DFT results

Within rev-vdW-DF2, SnGe3Se2S2 [Pm] is found to have an energy of formation of -0.37 eV/atom.

Within MEAM (force field), MoPt [P-6m2] (biaxially strained by -2% in the (0001) plane) is found to have an energy relative to the unstrained cell of 23.50 meV/atom and a mean in-plane stress, positive in tension of -12.15 GPa.